Te replacing Cl (Te_Cl) (site 2 of 3) in Hg3HfS2Cl6 (space group P21/c) (1 out of 24) was studied in GGA-PBEsol, where its lattice constant a equals 6.875 Å, its b equals 7.541 Å, its lattice parameter c equals 12.90 Å and its ΔV_atom/V_atom equals 0.866 %. Ti replacing Nb (Ti_Nb) (site 3 of 6) in Nb3S5 (space group P1) (1 out of 12) was studied in r²SCAN, where its lattice constant a equals 5.835 Å, its b equals 7.147 Å, its lattice parameter c equals 7.917 Å, its average nearest-neighbor distance at the 6-coordinate dopant site equals 2.467 Å and its ΔV_atom/V_atom equals 0.045 %.